Crystal; Case; Functional; Remark; ⁷¹Ga quadrupolar coupling constant C_Q [MHz]
amorphous InGaZnO4 of low density (4.75 g/cm³); "Ga atom (bonded to 4 O; 3.26 Å from the defect) at interstitial H (charge -1; as a hydroxyl; nearest metals In at 2.5 Å, Zn at 2.5 Å, In at 2.8 Å, Ga at 2.9 Å and In at 3.0 Å)"; LAK on r²SCAN geometries; "such values missed their lab check; a learned potential made the glass; metals trap two of the electrons, and in HSE06 such forms are almost never as stable as charge +1"; 11.3